Simulation summary

When an ordered monolayer of C6H6O (R-OH → RO* + H*, R = phenyl, H* on a surface anion) on bare rutile SnO2(110) (2-molecule cell, 4.66 molecules/nm²) is calculated with BEEF-vdW on rev-vdW-DF2 geometries (remark: this kind of calculation missed its lab check; sensitive to the slab's thickness; such changes were mostly too negative; may be far off, as the layer closes the slab's gap), the work function shift ΔΦ on coating (vacuum-level step, excluding band bending) is -2.42 eV.